DFT results

With PBEsol, we obtain for a single Ta adatom on Pt(111) under 1.5% of biaxial tension a distance to the closest Pt atom at the energetically most favorable site of 2.36 Å, a height above the topmost atom of the clean surface at the most stable adsorption site of 1.57 Å, a q_Bader at the most stable adsorption site of 1.34 e, an unsigned Hirshfeld spin moment of the adatom in its ground-state adsorption site of 0.00 Bohr magnetons and an energy of the hcp hollow relative to the fcc hollow of 0.054 eV.